First-principles data

## (110)-oriented triclinic MoTi$_{5}$ surface (space group P$\bar{1}$, triclinic), 5.3 Å thick film
HSEsol results
E$_{vac}$ − E$_{F}$: 3.88 eV

## (10$\bar{1}$1)-oriented rhombohedral Co$_{3}$Ni$_{2}$ surface (space group R$\bar{3}$m, rhombohedral), 8.5 Å thick film
N12 results
E$_{vac}$ − E$_{F}$: 4.29 eV